DFT results

SrMg₅Ge₂O (space group Cm, No. 8) (on the lattice of SrMg5Sn2O) was studied in DFT-PBEsol, where its ⟨d_NN⟩ equals 2.401 Å and its average distance from the Ge site to its first coordination shell equals 3.286 Å. Ca₃GeSe₄ (space group P4/mmm, No. 123) (on the lattice of Ca3SnSe4) was studied in DFT-r2SCAN, where its ⟨d_NN⟩ equals 2.952 Å and its mean distance between the germanium site and the 6 closest atoms equals 2.967 Å. Within r2SCAN+rVV10, SrPbSCl2 (space group P2/m) (on the lattice of SrCaSCl2) is found to have a ⟨d_NN⟩ of 2.856 Å and a mean distance between the lead site and the 6 closest atoms of 2.911 Å. AgAlS₂ (space group P3m1, No. 156) (+3% shear strain between [1-100] and [0001]) was studied in DFT-HSE06, where its ⟨d_NN⟩ equals 2.406 Å, its shortest S–neighbor distance in the first coordination shell equals 2.369 Å and its longest S bond length in the first coordination shell equals 2.719 Å. RhPb₂ (space group Fddd, No. 70) (on the lattice of RhIn2) was studied in DFT-r2SCAN, where its ⟨d_NN⟩ equals 2.743 Å and its mean distance between the lead site and the 4 closest atoms equals 2.805 Å. Pb2GeS3 (space group Amm2) (on the lattice of Pb2SnS3) was studied in DFT-r2SCAN, where its ⟨d_NN⟩ equals 2.569 Å and its average distance from the Ge site to its first coordination shell equals 2.318 Å. CoB (space group Pnma, No. 62) (+1.5% biaxial strain in the (100) plane, other dimensions held) was studied in DFT-r2SCAN, where its ⟨d_NN⟩ equals 1.967 Å, its shortest B–neighbor distance in the first coordination shell equals 1.859 Å and its longest B bond length in the first coordination shell equals 2.146 Å. Within DFT-r2SCAN, CrB-type ScSi (space group Cmcm, No. 63) (+3% biaxial strain in the (100) plane, other dimensions held) is found to have a ⟨d_NN⟩ of 2.653 Å, a shortest Sc–neighbor distance in the first coordination shell of 2.815 Å and a longest Sc bond length in the first coordination shell of 2.998 Å. TcCuF₆ (space group R3̄, No. 148) (+1.5% biaxial strain in the (0001) plane, other dimensions held) was studied in DFT-r2SCAN, where its ⟨d_NN⟩ equals 1.932 Å, its shortest F–neighbor distance in the first coordination shell equals 1.915 Å and its longest F bond length in the first coordination shell equals 2.053 Å. Ir₅Al₇ (space group P3m1, No. 156) (on the lattice of Ir5Co7) was studied in DFT-PBEsol, where its ⟨d_NN⟩ equals 2.501 Å and its mean distance between the aluminum site and the 12 closest atoms equals 2.586 Å. Sc4S3 (space group Cmmm) (+1.12% shear strain between [010] and [100]) was studied in DFT-r2SCAN, where its ⟨d_NN⟩ equals 2.552 Å, its shortest Sc–neighbor distance in the first coordination shell equals 2.551 Å and its longest Sc bond length in the first coordination shell equals 2.575 Å. Within HSE06+D3, β-InSe (+1.2% shear strain between [1-100] and [11-20]) is found to have a ⟨d_NN⟩ of 2.636 Å, a shortest In–neighbor distance in the first coordination shell of 2.636 Å and a longest In bond length in the first coordination shell of 2.789 Å.